Simulation summary

compound & space group & system & observed & method & remark & CBM depth below vacuum [eV] \\
\hline
In2TeSe & P3m1 & sheet, 3 layers & - & r2SCAN+D3(BJ) & doubtful & 4.60 \\
GaAlNP & P3m1 & (11-20) surface, 3.5 Å film & - & DFT-HSE06 & - & 2.87 \\
magnesium phosphide & P3̄m1 & (112̄0) facet, 6.2 Å thick & - & DFT-r2SCAN & - & 3.65 \\
chalcopyrite copper indium diselenide & - & (110) facet, 6.2 Å thick & CuInSe2 (chalcopyrite, I-42d): electron affinity = 4.58 eV (300 K) & DFT-PBEsol & - & 4.45 \\
1T-hafnium disulfide & P3̄m1 & freestanding sheet, 2-layer & - & DFT (LDA) & - & 5.48 \\
delafossite silver aluminate & R3̄m & (112̄0) facet, 7.3 Å thick & - & HSE06@PBE & - & 3.63 \\
Ga₃PAs₂ & Imm2 & (100) facet, 7.9 Å thick & - & HSE06@PBE & - & 3.75 \\
lead(II) bromide & P6₃mc & freestanding sheet, 2-layer & - & rev-vdW-DF2 & - & 4.46 \\
hexagonal-diamond germanium & - & (112̄0) facet, 6.1 Å film with H-terminated surfaces & - & DFT-PBE & - & 3.09 \\
3R-MoSSe & R3m & freestanding sheet, 1-layer & - & HSEsol & doubtful & 4.21 \\
rutile GeO2 & P42/mnm & (001) surface, 5.8 Å film & - & PBE+rVV10L & - & 5.91 \\
KF & Fm-3m & (001) surface, 5.4 Å film & - & PBE0@PBE & - & 0.47 \\
B₂CSe & R3m & freestanding sheet, 2-layer & - & HSE06@PBE & doubtful & 2.95 \\
gallium arsenide & - & (110) facet, 22.4 Å thick & electron affinity = 4.07 eV (single crystal, (110) face, photoelectric threshold minus gap) & HSE06@PBE & - & 4.12 \\
MgCd4STe4 & Cm & (010) surface, 9.1 Å film & - & DFT (LDA) & - & 4.04 \\
HfPtSe2Te2 & - & sheet & - & rev-vdW-DF2 & doubtful: the cells may differ in a second way, such as a distortion that only some of them made, so their differences needn't come from the stated change & 4.60 \\